DFT results

At the r2SCAN meta-GGA level, Ta17PtLi18O36 in P3m1, No. 156 shows a calculated density of 9.57 g cm⁻³, an E_compound − E_competing phases of 84 meV atom⁻¹ and a cohesive energy of the solid of 6.29 eV/atom.
According to r2SCAN meta-GGA, Ca3Hg in Pnma has a mean formation energy of a set of vacancies of 1.13 eV.